[r²SCAN+rVV10] hydroxylated (101) face of α-cristobalite SiO2 with 4.9 OH nm⁻² present as single silanols, band of the Si-O stretch of O bonded to Ir and Si (mixed with the rock of CH2 bonded to two C; 2 modes per cell) at the reacting site after the step O-H* + Ir(EtCp)(cod) → O-Ir(cod)* + EtCpH (cod = 1,5-cyclooctadiene), 1.6 nm² per periodic cell (remark: such values missed their lab check in r2SCAN+rVV10; the product may have lower forms): intensity-weighted mean harmonic frequency = 1017 cm^-1
[DFT-r2SCAN] 4H-SiC, F substituting for C paired with Mg substituting for Si, 4H phase, q = +1, Si and C lattice sites with 4 Si–C distances of 1.88–1.89 Å and 4 C–Si distances of 1.88–1.90 Å, respectively: net atomic charge from Bader analysis for one Si atom 2.5 Å from the center of the defect = 2.78 e, average Bader charge of 2 C atoms 2.5 Å from the defect center = -2.75 e, net atomic charge from Bader analysis for one C atom 2.6 Å from the center of the defect = -2.74 e, average Bader charge of 2 Si atoms 2.7 Å from the defect center = 2.66 e, net atomic charge from Bader analysis for one C atom 2.8 Å from the center of the defect = -2.73 e, net atomic charge from Bader analysis for one C atom 3.3 Å from the center of the defect = -2.73 e
[r²SCAN molecular dynamics] fluorinated monoclinic HfO2(-111), with 18.3 F per nm², then modified (O replaced by 2 F: 2.3 per nm²), recoil ejection of HfF from the surface, 11.92 eV kick of the HfF group as a whole away from the surface along its normal, attached through 4 Hf-F and 1 Hf-O bonds, Hf 2.01 Å below the topmost atom, 1.31 nm² cell at 0 K, one trajectory, fragment = kicked atoms with any co-departing ligands, minus dropped ones: sphere-integrated spin magnetization of the escaping fragment at 15.87 fs = 0.00 μ_B, sphere-integrated spin magnetization of the escaping fragment at 35.54 fs = 0.00 μ_B, sphere-integrated spin magnetization of the escaping fragment at 59.54 fs = 0.00 μ_B, sphere-integrated spin magnetization of the escaping fragment at 92.54 fs = 0.00 μ_B, sphere-integrated spin magnetization of the escaping fragment at 131.54 fs = 0.00 μ_B, sphere-integrated spin magnetization of the escaping fragment at 170.54 fs = 0.00 μ_B
[r²SCAN molecular dynamics] rearranged form of amorphous Si3N4 with F and NH, one impact of a neutral 15 eV Ar atom, incident along the normal, aimed at a point 0.1 Å from the middle of the widest gap between the top atoms, on a line that passes 0.24 Å from H 1.7 Å below the top and 0.37 Å from N 2.5 Å below the top, slab at 0 K, depths below the host's highest atom, negative above it (remark: the total energy wasn't well conserved; one trajectory, not a mean; a learned potential made the glass): projectile's kinetic energy 1.3 fs into the simulation = 15.04 eV, projectile's kinetic energy 8.8 fs into the simulation = 14.98 eV, projectile's kinetic energy 16.3 fs into the simulation = 14.04 eV, projectile's kinetic energy 24.3 fs into the simulation = 9.68 eV, projectile's kinetic energy 29.4 fs into the simulation = 6.09 eV, projectile's kinetic energy 36.6 fs into the simulation = 2.89 eV
[harmonic transition-state theory on rev-vdW-DF2] the reaction CoI2* → CoI* + I* on Co/Si-terminated CoSi2(110) (remark: this method missed its lab check on barriers; DFT didn't follow the whole path): log10(k_f/s⁻¹) at 200 °C = 12.0, log10(k_f/s⁻¹) at 300 °C = 12.2, log10(k_f/s⁻¹) at 400 °C = 12.3, base-10 logarithm of the per-site reverse rate constant in s⁻¹ at 300 °C and unit coverages = 3.0
[DFT-r2SCAN] Ru at the fcc Cu Σ7 (111) twist GB, substitutional (Cu replaced), solute loading 0.86 atoms per nm² (remark: the solute's site lies off the boundary plane; the solute changed the boundary's structure): min. Ru-Cu interatomic distance, d_min = 2.55 Å, Bader charge q_B of the Ru impurity = -0.24 e, segregation-induced normal expansion of the grain boundary, relative to the undecorated boundary = 0.01 Å
[r²SCAN+rVV10] a single Ag adatom on two layers of pseudomorphic Ag on Mo(110) (remark: probably depends on the cell's size; the added element's arrangement is assumed): shortest interatomic distance to Ag at the top of the lowest hopping barrier = 2.66 Å, z_TS − z_top(clean) for the lowest-barrier hop = 2.19 Å, q_Bader at the saddle point of the easiest hop = 0.01 e, absolute Hirshfeld spin moment of the adatom at the saddle point of the easiest hop = 0.00 μ_B
[PBEsol ΔSCF on r²SCAN+rVV10 geometries] Ru(0001) with a quarter monolayer of atomic oxygen adsorbed at hcp hollows in a (2×2) arrangement, N atom (in C8H20N2Si; bonded to 2 C and Si) of reacted SiH2(NEt2)2 (split into C8H20N2Si (on O and Ru) and 2 × H (on Ru)), coverage 0.57 × 10¹⁴ cm⁻² (remark: its lab check passed, but had no case like this; other products may be lower): E_B(N 1s) (E_F = 0, calibrated to one experimental line) = 397.97 eV
[rev-vdW-DF2] bare (110) surface of NiAl, ordered monolayer of the thiol C11H25NS (R-SH → RS* + ½ H2, R = 11-aminoundecyl), 4.33 molecules/nm², 1 per cell (remark: this kind of calculation missed its lab check): monolayer thickness (top atom of the uncoated surface to top atom of the molecules, excluding H) = 13.7 Å
[LAK on r²SCAN geometries] In-Ga-O in the amorphous phase (In:Ga at. ratio 1:2), O atom (bonded to 3 Ga; 3.98 Å from the defect) at interstitial H (charge -1; as a hydroxyl; nearest metals Ga at 2.5 Å, Ga at 2.5 Å, Ga at 2.5 Å, Ga at 2.6 Å and In at 2.8 Å) (remark: such values missed their lab check; a learned potential made the glass; metals trap two of the electrons, and in HSE06 such forms are almost never as stable as charge +1; includes a lasting rearrangement of the glass): ¹⁷O C_Q = 4.60 MHz
[HSE06 ΔSCF on r²SCAN geometries] HfZrO4 [#7], F substituting for O paired with Sr substituting for Hf, polar orthorhombic phase, Hf and Zr in alternate (001) planes, charge -1, on the O site with 2 Hf at 2.04 to 2.13 Å and 1 Zr at 2.17 Å, atom: F with 1 Hf at 2.15 Å, 1 Zr at 2.15 Å, 1 Sr at 2.26 Å and 5 O at 2.35 to 2.77 Å, part of the defect (remark: such values missed their lab check, which had only other elements): F 1s BE shift referenced to the fluorine-on-oxygen defect with charge +1 = -0.47 eV
[DD-PBE0 + transition-state theory with r²SCAN prefactors] a-InGaZnO (In:Ga:Zn = 1:1:4) with one O atom replaced by Cl, averaged over sites (remark: a learned potential made the glass; not checked against measurements; a lower hop is often missed; one hop doesn't show how mobile it is): log₁₀ of the minimum-barrier Cl site-to-site hop rate (per s), charge +1, at 100 °C = -5.2, log₁₀ of the minimum-barrier Cl site-to-site hop rate (per s), charge +1, at 250 °C = -0.1, log₁₀ of the minimum-barrier Cl site-to-site hop rate (per s), charge +1, at 400 °C = 2.8
[r²SCAN+rVV10] clean GaAs(001) beta2(2x4), neutral Mg atom on Ga's site, in-plane supercell area 2.55 nm² (remark: a carrier lies partly on the slab's underside): mean length of the Mg atom's bonds to the host (in the second atomic layer (a fourfold site)) = 2.65 Å, mean length of the Mg atom's bonds to the host (in the second atomic layer (a threefold site)) = 2.55 Å, average Mg bond length to host neighbours, 4th atomic layer = 2.60 Å, mean distance from magnesium in the sixth atomic layer to its bonded host neighbours = 2.55 Å
[DFT-PBEsol] Ni-site Ti at the commensurate NiAl(110)/TaN(0001) heterointerface, with TaN in the WC structure type and Ta-terminated, area per solute 1.51 nm², supercell with 13:20 surface cells, rotation angle 16.1°, in-plane strains in TaN of 1.5% and -0.6% (remark: the same calculation in r2SCAN missed its lab check; an idealized interface, with no sites tried inside the TaN; the conductor would break within itself first): solute-induced change in the work of separation per solute atom in the Rice-Wang model, solute on the NiAl side after fracture (negative = embrittling) = 0.24 eV
[PBE0-D3(BJ)//ωB97X-D3(BJ)] gaseous CrCp(CO)(NO), name: carbonyl(cyclopentadienyl)(nitrosyl)chromium (remark: not checked against measurements): ionisation energy (vertical) = 7.33 eV, vertical EA = 0.79 eV, adiabatic electron affinity = 1.12 eV, VDE of the anion = 1.33 eV
[RPBE//rev-vdW-DF2] IrF2* → IrF* + F* on Ir(100) (remark: this method puts whole depositions too far uphill): reaction energy with each species adsorbed separately = -0.55 eV
[PBEsol ΔSCF on r²SCAN geometries] 2H-AlN, Ga substituting for Al paired with S substituting for N, charge +1, atom: Ga with 3 N at 1.90 to 1.91 Å and 1 S at 2.23 Å, part of the defect (remark: such values missed their lab check, which had only other elements): Ga 2p BE shift referenced to the gallium-on-aluminum defect with charge 0 = 0.74 eV
[HSE06 ΔSCF on r²SCAN+rVV10 geometries] clean monoclinic ZrO2(-111) slab, C atom (bonded to 2 O and C, and to O of the surface) of intact adsorbed CF3COOH, coverage 0.75 × 10¹⁴ cm⁻² (remark: its lab check passed, but had no case like this; at best metastable, as a reacted form is lower; a bond of the surface opens): C 1s BE (vs. E_vac of the adsorbate-free surface, one-point calibration to experiment) = 294.85 eV
[r²SCAN with HSE06 band edges] luzonite-type Ga3AlAs4, Ti substituting for Al, ordered alloy, under the most favorable growth conditions for the defect, Δμ_Ti = -2.13 eV and Δμ_Al = -1.25 eV relative to the elemental phases (remark: the defect may not keep this charge in a larger cell; not checked against measurements): E_form at the VBM (q = -2) = 5.56 eV
[DFT-HSE06] Si dangling bond (backed by three C) with added SH near the interface of SiO2 on the polar faces of 4H-SiC (model 3), 0.7 Å deep in 4H-SiC, interface 1, Si-face (0001) 4H-SiC/SiO2 (remark: one site in one model; the site was built around H, so may be tight; a lower structure may be missing; its depth differs with its charge; not checked against measurements): SH-radical binding energy (bound if >0), q = 0 before and after binding = 3.33 eV, binding energy (positive if bound) relative to a free SH radical (Fermi level at the VBM of 4H-SiC) = 1.79 eV, binding energy (positive if bound) relative to a free SH radical (Fermi level at mid-gap of 4H-SiC) = 3.33 eV, binding energy (positive if bound) relative to a free SH radical (Fermi level at the CBM of 4H-SiC) = 3.03 eV
[LAK with a full core hole on r²SCAN geometries] amorphous In-Ga oxide (In:Ga = 1:5), O atom (neighbours Ga at 1.87 Å (which has 5 O), Ga at 1.94 Å (5 O), In at 2.08 Å (5 O)), defect-free, quenched sample 6, 1 eV broadening, energy scale calibrated to ZnO's measured peak (remark: such values missed their lab check; a learned potential made the glass): O K-edge absorption threshold (taken at a cross-section of 0.25 Mb) = 531.82 eV, spectral centroid E_c of the oxygen K-edge absorption in the range 528 to 548 eV = 538.95 eV, O K-edge XAS peak position (1st of 4 peaks) = 533.7 eV, energy of the 2nd of 4 peaks in the O K-edge XANES = 536.9 eV, oxygen K-edge NEXAFS peak position (3rd peak out of 4) = 539.1 eV, 4th peak energy in O K-XANES (of 4 peaks) = 541.2 eV
[DFT-HSE06] zincite (ZnO), N substituting for O paired with Na substituting for Zn, charge +2, spin 1, about C1 symmetry, nucleus: Zn with 3 O at 1.92 to 1.94 Å and 1 N at 2.10 Å, 2.1 Å from the atom with the most spin (remark: the isotropic part lacks core polarization): smallest-magnitude principal value of the ⁶⁷Zn hyperfine tensor = 0.99 MHz, zinc-67 hyperfine interaction along the principal axis of intermediate coupling strength = 1.18 MHz, ⁶⁷Zn A-tensor principal value (largest by magnitude) = 11.7 MHz
[TASK] interstitial H near the SiO2/Al0.25Ga0.75N interfaces on both polar faces, depth 3.6 Å in amorphous SiO2 from interface 2 (N-polar (000-1) Al0.25Ga0.75N/a-SiO2), q = +1: bonded to 1 O, q = -1: bonded to 1 Ga (remark: one site in one model; includes a wider rearrangement of the stack; the same calculation in HSE06 missed its lab check): thermodynamic charge transition level ε(+1/-1) referenced to the Al0.25Ga0.75N valence band maximum = 2.76 eV
[optB88-vdW//rev-vdW-DF2] scission of surface-bound CHC into surface-bound CH and a carbon adatom on the Al/Ru termination of RuAl(110) (remark: the same calculation in rev-vdW-DF2 missed its lab check): intrinsic activation energy of the surface step, from the adsorbed reactant = 1.20 eV